Computed values

compound & space group & system & method & result \\
\hline
Tb5BS4 & I4/m & - & r²SCAN+rVV10 & bulk modulus K 99 GPa \\
cubic Nb2Ni21B6 & No. 225 & (111) surface plane, non-spin-polarized & DFT-r2SCAN & work function φ 4.97 eV \\
Pb8Ge7MoF48 & P-1 & - & PBE0 & ΔE_f -2.58 eV per atom \\
monoclinic YCCl & No. 12 & - & rev-vdW-DF2 & ΔE_f -1.42 eV per atom \\
Cs24LaPr7O24 & Cm & - & r²SCAN0 & density 4.91 g/cc; formation energy with respect to competing phases 68 meV atom⁻¹ \\
trigonal Y2O2Se & No. 164 & - & DFT-HSE06 & calculated band-gap energy 3.21 eV \\
Ga3Se4 & P-43m & - & r²SCAN+rVV10 & density 4.93 g/cc; formation energy with respect to competing phases 141 meV atom⁻¹; cohesive energy of the solid 3.39 eV per atom; electronic density of states at the Fermi level N(E_F) 0.36 per eV per atom \\
cubic HfMoBe4 & No. 216 & - & DFT-r2SCAN & density 7.44 g/cc; formation energy with respect to competing phases 82 meV atom⁻¹; cohesive energy of the solid 4.73 eV per atom; electronic density of states at the Fermi level N(E_F) 0.50 per eV per atom \\